First-principles data

r²SCAN predicts that a ZrH contact on 3C-SiC(001) has a γ_int of 0.87 J/m2. r²SCAN gives NbNi3 on 3C-SiC(001) a γ_int of 1.23 J/m2. r²SCAN predicts that a Ga contact on ZnS(001) has a γ_int of 0.40 J/m2. r²SCAN gives a PtSn contact on InGaP2(110) a γ_int of 0.45 J/m2.